HSE06 ΔSCF on r2SCAN+rVV10 geometries predicts that a C atom (in C3H10N, which has no bond to the surface; bonded to 3 H and N) of reacted HNEtMe (turned into C3H10N (with H from the slab, with no bond to the surface)) on amorphous SiO2 with 4.1 OH per nm² (coverage 0.69 per nm²) (remark: its lab check passed, but had no case like this; one small patch, and a learned potential made the glass; the surface is metastable, as it has a lower form; other products may be lower) has a C 1s core-level binding energy (CLBE, from the surface's pre-adsorption vacuum level, aligned to one measured peak) of 292.44 eV.